DFT results

1. low-density a-InGaZnO4 (ρ = 5.24 g/cm³), O atom (bonded to 3 In and 1 Zn; 3.48 Å from the defect) at interstitial H (charge +1; as a hydroxyl; nearest metals Ga at 2.3 Å, Zn at 2.6 Å, In at 2.6 Å, Zn at 3.1 Å and Zn at 3.4 Å): LAK on r2SCAN geometries (remark: such values missed their lab check; a learned potential made the glass) oxygen-17 quadrupolar coupling C_Q -1.62 MHz